Calculated properties

We ran r2SCAN+rVV10 on In7Ir9S24 (space group C2/m) (nonmagnetic calculation) and found that its density ρ is 6.71 g/cm³ and its atomisation energy per atom is 4.58 eV per atom.